DFT results

r2SCAN+rVV10 predicts that iPrOH adsorbed on amorphous HfO2 with 6.7 OH per nm² (molecular adsorption, coverage 0.84 nm⁻²) (remark: one small patch, and a learned potential made the glass) has an E_def,surf of 0.18 eV, a molecular deformation energy on adsorption of 0.03 eV, an interaction term of the adsorption energy, with adsorbate and surface in their deformed geometries of -1.46 eV and a nonlocal correlation contribution to the adsorption energy (dispersion) of -0.45 eV.

optB88-vdW//rev-vdW-DF2 predicts that the reaction 1/2 [Cu(Me-amd)]2(g) → Cu(s) + CH3CHNCH3(g) + HCN(g) + 1/2 H2(g) (Me-amd: N,N'-dimethylacetamidinate) (remark: this method missed its lab check, putting depositions too far uphill) has an electronic energy of reaction of 1.39 eV, a ΔrG at 200 °C, pi = 1 bar for every gas of -0.36 eV, a ΔrG at 300 °C, pi = 1 bar for every gas of -0.67 eV and a ΔrG at 400 °C, pi = 1 bar for every gas of -0.99 eV.

harmonic transition-state theory on rev-vdW-DF2 predicts that CCC(a) → C2(a) + C(a) on the rhodium (111) surface (remark: this method missed its lab check on barriers; the barrier may be too low, as DFT didn't follow the whole path) has a 200 °C forward rate constant, log10(k/s⁻¹) of 0.9, a 300 °C forward rate constant, log10(k/s⁻¹) of 3.0, a 400 °C forward rate constant, log10(k/s⁻¹) of 4.5 and a log10 of the reverse reaction rate per site in s⁻¹ at unit coverages and 300 °C of 0.9.

ωB97M-V//r2SCAN+rVV10 predicts that the reaction Al* + F* + HNMe2(g) → Al(NMe2)* + HF(g) at a top Al atom (originally bonded to 5 F) on amorphous AlF₃ model (A = 1.39 nm² per surface cell) (remark: not checked against measurements; one site of one small amorphous model) has a reaction energy of the ligand's uptake of 0.87 eV.